With DFT-PBE, we obtain for a neutral missing F atom (next to 3 H) in KH3F4 in R-3c, No. 167 (cell size N_atoms = 32) a net spin moment of the cell of 1.001 μB and a largest spin moment on one atom of 0.065 μB.
Calculations on a neutral missing As atom (site 4 of 4) in Al4PAs3 in Cm, No. 8 (cell size N_atoms = 32) with DFT-PBEsol (remark: doubtful) yield a net spin moment of the cell of 0.333 μB and a largest spin moment on one atom of 0.107 μB.